Simulation summary

| Compound | Space group | Theory | Result |
|---|---|---|---|
| CaMg6Cu6 | Immm | DFT-r2SCAN | elastic tensor component C44 17.4 GPa; elastic tensor component C55 33.3 GPa; elastic tensor component C66 20.3 GPa |
| Na3LiZr2O6 | C2/m | DFT-r2SCAN | NN Zr–O separation 2.11 Å; NN Li–O separation 2.28 Å; NN Na–O separation 2.32 Å |
| Cs2GeBr2Cl4 | I4/mmm | r2SCAN+rVV10 | electron effective mass 0.54 m_0 |
| La3Ni7Ge4 | C2/m | DFT-r2SCAN | electronic density of states at the Fermi level N(EF) 0.57 per eV per atom |
| Li4CrMoO6 | C2 | r2SCAN+U | E above hull 21 meV/atom; crystallographic density Dx 4.21 g cm⁻³ |
| Sc(OH)2Cl | P2_1/m | r2SCAN+rVV10 | Sc 3d orbital occupancy per atom 1.1; centre of gravity of the occupied Sc 3d states with respect to the top of the valence band -3.01 eV; O 2p orbital occupancy per atom 5.0; centre of gravity of the occupied O 2p states with respect to the top of the valence band -3.40 eV; H 1s orbital occupancy per atom 0.3; centre of gravity of the occupied H 1s states with respect to the top of the valence band -5.99 eV |
| Rb3UPu2Te6 | C2/m | r2SCAN+rVV10 | magnetic polarization J 0.33 T |
| BiCrCl6 | C2 | r2SCAN+U+rVV10 | avg. spin mag. moment per Cr (own + induced) 3 Bohr magnetons |